{"compound": "tetragonal titanium monoaluminide", "space_group": "#123", "system": "unsupported nanowire of diameter 0.63 nm with its axis along [001], made, indices of the four-atom cell, 8 atoms per repeat, as Al4Ti4", "method": "PBEsol on rescaled r2SCAN geometries", "remark": "this method missed its lab check on elements' work functions", "electron work function [eV]": 3.70}
{"compound": "overlayer of CH3 on Si-terminated TiSi(210) (b < c < a setting)", "system": "0.97 nm² surface supercell", "method": "rev-vdW-DF2", "φ (coverage 9.2 nm⁻²) [eV]": 3.54, "adsorbate Bader charge, averaged over the adlayer, at 9.2 adsorbates/nm² [e]": -0.62, "φ (coverage 12.3 nm⁻²) [eV]": 4.36, "adsorbate Bader charge, averaged over the adlayer, at 12.3 adsorbates/nm² [e]": -0.56}
{"compound": "NiAl", "space_group": "Pm-3m", "system": "free-standing 0.72 nm thick (100) film, 5 atomic layers, both faces Al-terminated, with 6.1 O atoms/nm² adsorbed in an ordered layer on the top face", "method": "RPBE on rescaled r2SCAN geometries", "remark": "this method missed its lab check on elements' work functions", "WF (avg. of top and bottom faces) [eV]": 4.59}
{"compound": "SiH3 adsorbate layer on the mixed Si–Ti termination of C54 TiSi2(131) (axis convention a < b < c)", "system": "1.11 nm² surface supercell", "method": "rev-vdW-DF2", "φ (coverage 0.9 nm⁻²) [eV]": 4.60, "adsorbate Bader charge, averaged over the adlayer, at 0.9 adsorbates/nm² [e]": -0.38, "φ (coverage 1.8 nm⁻²) [eV]": 4.73, "adsorbate Bader charge, averaged over the adlayer, at 1.8 adsorbates/nm² [e]": -0.33, "φ (coverage 2.7 nm⁻²) [eV]": 4.78, "adsorbate Bader charge, averaged over the adlayer, at 2.7 adsorbates/nm² [e]": -0.29}
{"compound": "hexagonal molybdenum monophosphide", "space_group": "#187", "system": "unsupported nanowire of diameter 0.48 nm with its axis along [2-1-10], made, wire stoichiometry Mo2P2, 4 atoms in the 1D unit cell", "method": "PBEsol on rescaled r2SCAN geometries", "remark": "this method missed its lab check on elements' work functions", "electron work function [eV]": 4.44}
{"compound": "N(CH3)3/Ir(111)", "system": "1.03 nm² surface supercell", "method": "rev-vdW-DF2", "φ (coverage 3.9 nm⁻²) [eV]": 2.81, "adsorbate Bader charge, averaged over the adlayer, at 3.9 adsorbates/nm² [e]": 0.08}
{"compound": "cubic AlIr", "space_group": "#221", "system": "unsupported nanowire of diameter 0.49 nm with its axis along [110], made, wire stoichiometry Al3Ir3, 6 atoms in the 1D unit cell", "method": "PBEsol on rescaled r2SCAN geometries", "remark": "this method missed its lab check on elements' work functions; counted from a Fermi level inside its gap", "electron work function [eV]": 4.63}
{"compound": "an adlayer of AlF on Mo(110)", "system": "1.12 nm² cell", "method": "rev-vdW-DF2", "remark": "lies above a mixture of thinner and denser layers in rev-vdW-DF2", "φ (coverage 3.6 nm⁻²) [eV]": 4.78, "adsorbate Bader charge, averaged over the adlayer, at 3.6 adsorbates/nm² [e]": 0.42, "φ (coverage 5.3 nm⁻²) [eV]": 5.16, "adsorbate Bader charge, averaged over the adlayer, at 5.3 adsorbates/nm² [e]": 0.42, "φ (coverage 8.9 nm⁻²) [eV]": 4.77, "adsorbate Bader charge, averaged over the adlayer, at 8.9 adsorbates/nm² [e]": 0.36}
{"compound": "coherent epitaxial Al film on Mo(100)", "system": "3-ML overlayer", "method": "r2SCAN+rVV10", "remark": "the slab's magnetism may be an artefact", "E_vac − EF [eV]": 4.62, "closest film–substrate contact to Mo, first film layer [Å]": 2.66, "net atomic charge from Bader analysis, per first-layer atom [e]": 0.82, "absolute value of the Hirshfeld-projected spin moment per atom, top layer [μ_B]": 0.00}
{"compound": "coherent epitaxial Re film on Mo(100)", "system": "coverage of 1 monolayer", "method": "r2SCAN+rVV10", "remark": "the slab's magnetism may be an artefact", "E_vac − EF [eV]": 4.36, "closest film–substrate contact to Mo, first film layer [Å]": 2.57, "net atomic charge from Bader analysis, per first-layer atom [e]": -0.52, "absolute value of the Hirshfeld-projected spin moment per atom, top layer [μ_B]": 0.01, "d-band centre of the outermost atomic layer, referenced to the Fermi energy [eV]": -0.59}
{"compound": "hexagonal elemental ruthenium", "space_group": "#194", "system": "free-standing (11-20) slab, 1.76 nm thick,, 13-layer slab", "method": "RPBE on rescaled r2SCAN geometries", "remark": "this method missed its lab check on elements' work functions", "electron work function [eV]": 4.22}
{"compound": "adlayer of Me-amd on Ni-terminated δ-Ni2Si(100) (axes b < a < c)", "system": "1.57 nm² cell, Me-amd: N,N'-dimethylacetamidinate", "method": "rev-vdW-DF2", "φ (coverage 0.6 nm⁻²) [eV]": 4.09, "adsorbate Bader charge, averaged over the adlayer, at 0.6 adsorbates/nm² [e]": -0.62, "φ (coverage 1.3 nm⁻²) [eV]": 3.53, "adsorbate Bader charge, averaged over the adlayer, at 1.3 adsorbates/nm² [e]": -0.66, "φ (coverage 1.9 nm⁻²) [eV]": 3.14, "adsorbate Bader charge, averaged over the adlayer, at 1.9 adsorbates/nm² [e]": -0.68}
{"compound": "NH2/Rh(111)", "system": "1.01 nm² surface supercell", "method": "rev-vdW-DF2", "remark": "lies above a mixture of thinner and denser layers in rev-vdW-DF2", "φ (coverage 9.9 nm⁻²) [eV]": 2.80, "adsorbate Bader charge, averaged over the adlayer, at 9.9 adsorbates/nm² [e]": -0.32}
{"compound": "cubic columbium", "space_group": "#229", "system": "free-standing (111) slab, 0.48 nm thick,, 5-layer slab", "method": "PBEsol on rescaled r2SCAN geometries", "remark": "this method missed its lab check on elements' work functions", "electron work function [eV]": 3.77}
{"compound": "C6H6/W(110)", "system": "1.78 nm² surface supercell", "method": "rev-vdW-DF2", "φ (coverage 0.6 nm⁻²) [eV]": 4.53, "adsorbate Bader charge, averaged over the adlayer, at 0.6 adsorbates/nm² [e]": -0.94, "φ (coverage 1.1 nm⁻²) [eV]": 4.14, "adsorbate Bader charge, averaged over the adlayer, at 1.1 adsorbates/nm² [e]": -1.02, "φ (coverage 1.7 nm⁻²) [eV]": 3.78, "adsorbate Bader charge, averaged over the adlayer, at 1.7 adsorbates/nm² [e]": -1.07}
{"compound": "cubic nickel disilicide", "space_group": "#225", "system": "unsupported nanowire of diameter 1.05 nm with its axis along [100], made, wire stoichiometry Ni12Si24, 36 atoms in the 1D unit cell", "method": "PBEsol on rescaled r2SCAN geometries", "remark": "this method missed its lab check on elements' work functions", "electron work function [eV]": 4.56}